{"compound": "Cs2Rh2NiS4", "space_group": "Fmmm, #69", "method": "DFT-PBEsol", "wavenumber of the lowest-lying optical phonon at the Brillouin zone centre (negative if imaginary) [cm^-1]": -116.5}
{"compound": "VPd2Zn", "space_group": "P4/mmm, #123", "method": "DFT-PBEsol", "wavenumber of the lowest-lying optical phonon at the Brillouin zone centre (negative if imaginary) [cm^-1]": 109.9}
{"compound": "HfPdNiAl", "space_group": "P-3m1, #164", "method": "MACE-MPA-0 (machine-learned potential)", "wavenumber of the lowest-lying optical phonon at the Brillouin zone centre (negative if imaginary) [cm^-1]": 82.99}
{"compound": "Hf4SiP", "space_group": "P4/mcc", "method": "PET-OMAD-S (machine-learned potential)", "wavenumber of the lowest-lying optical phonon at the Brillouin zone centre (negative if imaginary) [cm^-1]": 94.96}
{"compound": "RuRh3", "space_group": "I4/mmm", "method": "PET-OMAD-S (machine-learned potential)", "wavenumber of the lowest-lying optical phonon at the Brillouin zone centre (negative if imaginary) [cm^-1]": 138.7}
{"compound": "AgZn4", "space_group": "C2/m, #12", "method": "DFT-PBEsol", "wavenumber of the lowest-lying optical phonon at the Brillouin zone centre (negative if imaginary) [cm^-1]": 80.08}
{"compound": "Cs2TiClBr5", "space_group": "I4mm", "method": "DFT-PBEsol", "wavenumber of the lowest-lying optical phonon at the Brillouin zone centre (negative if imaginary) [cm^-1]": 33.95}
{"compound": "Sr4Ca3Zn2", "space_group": "C2/m", "method": "DFT-PBEsol", "wavenumber of the lowest-lying optical phonon at the Brillouin zone centre (negative if imaginary) [cm^-1]": 31.86}
{"compound": "NiBi4", "space_group": "P4/nbm, #125", "method": "DFT (r2SCAN)", "remark": "doubtful", "wavenumber of the lowest-lying optical phonon at the Brillouin zone centre (negative if imaginary) [cm^-1]": 18.16}
{"compound": "Hf2AgCu", "space_group": "P4mm, #99", "method": "DFT-PBEsol", "wavenumber of the lowest-lying optical phonon at the Brillouin zone centre (negative if imaginary) [cm^-1]": 116.2}
{"compound": "Pd3Au3Cu2", "space_group": "Immm, #71", "method": "PET-MAD-S 1.6 (machine-learned potential)", "wavenumber of the lowest-lying optical phonon at the Brillouin zone centre (negative if imaginary) [cm^-1]": 70.46}
{"compound": "LaSc5Rh4", "space_group": "P4/mmm, #123", "method": "PET-OMat-S (machine-learned potential)", "wavenumber of the lowest-lying optical phonon at the Brillouin zone centre (negative if imaginary) [cm^-1]": 44.93}
{"compound": "NiSnSb2", "space_group": "P3m1", "method": "DFT-PBEsol", "wavenumber of the lowest-lying optical phonon at the Brillouin zone centre (negative if imaginary) [cm^-1]": 30.28}
{"compound": "PtPdCu2", "space_group": "Fm-3m, #225", "method": "PET-OMat-S (machine-learned potential)", "wavenumber of the lowest-lying optical phonon at the Brillouin zone centre (negative if imaginary) [cm^-1]": 128.9}
{"compound": "Sc2TeS", "space_group": "R3m, #160", "method": "DFT-PBEsol", "wavenumber of the lowest-lying optical phonon at the Brillouin zone centre (negative if imaginary) [cm^-1]": 145.4}
{"compound": "Y2FeIrGa4", "space_group": "Amm2, #38", "method": "DFT-PBEsol", "remark": "not the ground state", "wavenumber of the lowest-lying optical phonon at the Brillouin zone centre (negative if imaginary) [cm^-1]": 66.82}
{"compound": "TaNi2Al3", "space_group": "P4/mmm, #123", "method": "PET-OMat-S (machine-learned potential)", "wavenumber of the lowest-lying optical phonon at the Brillouin zone centre (negative if imaginary) [cm^-1]": 104.2}
{"compound": "Ta2NbAsP2", "space_group": "Amm2", "method": "PET-MAD-S 1.6 (machine-learned potential)", "wavenumber of the lowest-lying optical phonon at the Brillouin zone centre (negative if imaginary) [cm^-1]": 134.9}
{"compound": "CoPt2Ni2Si4", "space_group": "P3m1, #156", "method": "PET-OMat-S (machine-learned potential)", "wavenumber of the lowest-lying optical phonon at the Brillouin zone centre (negative if imaginary) [cm^-1]": 33.46}
{"compound": "Ti4CoCu3", "space_group": "I4mm, #107", "method": "DFT-PBEsol", "wavenumber of the lowest-lying optical phonon at the Brillouin zone centre (negative if imaginary) [cm^-1]": 66.85}
{"compound": "SrMgAu", "space_group": "Pnma, #62", "method": "DFT-PBEsol", "wavenumber of the lowest-lying optical phonon at the Brillouin zone centre (negative if imaginary) [cm^-1]": 49.54}
{"compound": "TiSbSe4", "space_group": "C2/m, #12", "method": "rVV10", "wavenumber of the lowest-lying optical phonon at the Brillouin zone centre (negative if imaginary) [cm^-1]": -38.39}
{"compound": "Cs5AuBr4", "space_group": "I4/mmm, #139", "method": "DFT-PBEsol", "wavenumber of the lowest-lying optical phonon at the Brillouin zone centre (negative if imaginary) [cm^-1]": 12.99}
{"compound": "Rh5Zn4Si", "space_group": "P4/mmm, #123", "method": "SevenNet-0 (machine-learned potential)", "wavenumber of the lowest-lying optical phonon at the Brillouin zone centre (negative if imaginary) [cm^-1]": 52.05}
{"compound": "BaGaSbF", "space_group": "P4/nmm, #129", "method": "DFT-PBEsol", "wavenumber of the lowest-lying optical phonon at the Brillouin zone centre (negative if imaginary) [cm^-1]": 56.22}
{"compound": "HfNb4N5", "space_group": "I4/m, #87", "method": "DFT-PBEsol", "wavenumber of the lowest-lying optical phonon at the Brillouin zone centre (negative if imaginary) [cm^-1]": 123.7}
{"compound": "PdSeI2", "space_group": "P-1, #2", "method": "DFT-PBEsol", "wavenumber of the lowest-lying optical phonon at the Brillouin zone centre (negative if imaginary) [cm^-1]": 46.95}
{"compound": "BaPtPdAl2", "space_group": "Cmme, #67", "method": "DFT-PBEsol", "remark": "doubtful: it relaxed to a cell whose proportions differ from the given one's by over 8%", "wavenumber of the lowest-lying optical phonon at the Brillouin zone centre (negative if imaginary) [cm^-1]": 59.45}
{"compound": "ZrPd5Ag2", "space_group": "I4/mmm, #139", "method": "PET-MAD-S 1.6 (machine-learned potential)", "wavenumber of the lowest-lying optical phonon at the Brillouin zone centre (negative if imaginary) [cm^-1]": 94.36}
{"compound": "BaSr2Fe2O6", "space_group": "I4/mmm", "method": "rigid-ion Morse (force field)", "remark": "not the ground state", "wavenumber of the lowest-lying optical phonon at the Brillouin zone centre (negative if imaginary) [cm^-1]": 70.53}
{"compound": "MgY2S3", "space_group": "I4/mmm, #139", "method": "MACE-MPA-0 (machine-learned potential)", "wavenumber of the lowest-lying optical phonon at the Brillouin zone centre (negative if imaginary) [cm^-1]": 83.31}
{"compound": "CoPd4Ni3", "space_group": "P3m1, #156", "method": "PET-OMat-S (machine-learned potential)", "wavenumber of the lowest-lying optical phonon at the Brillouin zone centre (negative if imaginary) [cm^-1]": 37.52}